reaction SiCl* → Cl* + Si* on Ru/Si-terminated CsCl-type RuSi(110) precovered with 6.2 P per nm², periodic surface cell of 0.97 square nanometres by optB88-vdW//rev-vdW-DF2 (remark: the same calculation in rev-vdW-DF2 missed its lab check on clean surfaces' barriers; the surface itself rearranges; the barrier may be too high, as the path starts above the reactants' lowest state) -> reverse activation barrier from the separately adsorbed products 0.05 eV
Si3H8* → SiH3SiH2SiH2* + H* on NbSi2(10-12), Si-terminated, 7.8 CH3O nm⁻² precoverage, periodic surface cell of 1.53 square nanometres by RPBE//rev-vdW-DF2 (remark: the surface itself rearranges; the layer rearranges into a higher form than its reference, and a lower one may exist; the barrier may be too high, as the path starts above the reactants' lowest state) -> reverse activation barrier from the separately adsorbed products 1.21 eV
surface reaction O2(ad) → 2 O(ad) on Ru(0001) with coadsorbed CH3 (5.9 nm⁻²), periodic surface cell of 1.02 square nanometres by r2SCAN+rVV10//rev-vdW-DF2 (remark: the same calculation in rev-vdW-DF2 missed its lab check on clean surfaces' barriers) -> reverse activation barrier from the separately adsorbed products 3.61 eV
the reaction N2O* → NO* + N* on Ir(111) precovered with 7.8 CO per nm², 1.03 nm² cell by RPBE//rev-vdW-DF2 (remark: the barrier may be too high, as the path starts above the reactants' lowest state; the layer rearranges into a higher form than its reference, and a lower one may exist) -> reverse activation barrier from the separately adsorbed products 1.36 eV, energy of the transition state relative to the gas-phase reactant 1.66 eV, energy of the transition state less that on the clean surface, both relative to the gas 1.07 eV
HCl(ads) → Cl(ads) + H(ads) on Rh(211) with 5.6 Cl atoms per nm² preadsorbed, periodic surface cell of 1.07 square nanometres by RPBE//rev-vdW-DF2 -> reverse activation barrier from the separately adsorbed products 0.50 eV
N2O* → N2* + O* on Mo(110) already carrying 10.7 × 10¹⁴ CO/cm², periodic surface cell of 1.12 square nanometres by optB88-vdW//rev-vdW-DF2 (remark: the same calculation in rev-vdW-DF2 missed its lab check on clean surfaces' barriers; the layer rearranges into a higher form than its reference, and a lower one may exist) -> reverse activation barrier from the separately adsorbed products 2.62 eV
surface reaction SiH2I2* → SiH2I* + I* over IrSi(011), Si-terminated, axes b < a < c, with a preadsorbed Cl density of 8.9 per nm², periodic surface cell of 1.57 square nanometres by rev-vdW-DF2 (remark: this method missed its lab check on clean surfaces' barriers; DFT didn't follow the whole path) -> reverse activation barrier from the separately adsorbed products 2.03 eV
the reaction SiH2I2* → SiH2I* + I* on Co/Si-terminated CoSi(100) precovered with 20.5 Co per nm², 1.17 nm² cell by RPBE//rev-vdW-DF2 (remark: an adsorbed state may be short-lived; further bonds break past the saddle) -> reverse activation barrier from the separately adsorbed products 2.56 eV
elementary step SiH4(ads) + Br(ads) → SiH3(ads) + HBr(ads) on Si-terminated Mo3Si(110) at a precoverage of 7.4 Br nm⁻², periodic surface cell of 1.35 square nanometres by optB88-vdW//rev-vdW-DF2 (remark: the same calculation in rev-vdW-DF2 missed its lab check on clean surfaces' barriers; the layer rearranges into a higher form than its reference, and a lower one may exist; an adsorbed state may be short-lived; the barrier may be too high, as the path starts above the reactants' lowest state; only an estimate, as no saddle converged) -> reverse activation barrier from the separately adsorbed products 3.06 eV
reaction CO2* → CO* + O* on Si-terminated tetragonal MoSi2(112) precovered with 9.7 CO per nm², periodic surface cell of 1.24 square nanometres by rev-vdW-DF2 (remark: this method missed its lab check on clean surfaces' barriers; the surface itself rearranges; the layer rearranges into a lower form than its reference; an adsorbed state may be short-lived; the layer has a lower arrangement that the search missed; the layer rearranges into a higher form than its reference, and a lower one may exist; may include a further rebuilding of the surface; the products may have a lower form, or attract; the top lies below the separated reactants or products) -> reverse activation barrier from the separately adsorbed products -0.02 eV
SiH2Cl2* → SiH2Cl* + Cl* over Ni/Si-terminated NiSi(111) carrying 1.9 dmap/nm², 1.54 nm² cell, dmap: 1-dimethylamino-2-propoxide by optB88-vdW//rev-vdW-DF2 (remark: the same calculation in rev-vdW-DF2 missed its lab check on clean surfaces' barriers; the layer has a lower arrangement that the search missed; the barrier may be too high, as the path starts above the reactants' lowest state; only an estimate, as no saddle converged) -> reverse activation barrier from the separately adsorbed products 1.96 eV, energy of the transition state relative to the gas-phase reactant 0.14 eV